First-principles data

Ca6Ag6SbAsP4 [P-6] | DFT-HSE06 (remark: doubtful: it includes the strain energy of another functional's geometry) | formation energy referenced to the P-62m phases of Ca3Ag3AsP2 and Ca3Ag3SbP2: 4.998 meV/atom